{"compound": "NbWS4 (niobium tungsten sulfide)", "system": "2D sheet", "method": "DFT (r2SCAN)", "E_vac − EF [eV]": 6.04}